DFT results

Formula	Method	Separation work [J/m²]	Shortest interatomic distance across the interface [Å]	Interface dipole (ID) [eV]
Pnma SrIn2O4(100) on P3121 BaZnO2(10-10)	r2SCAN+rVV10	2.28	2.01	1.10
ZnGeP2 (101) (I-42d) covered by Ba4Ta2O9 (0001) (P63/m)	r2SCAN+rVV10	0.66	1.93	-2.35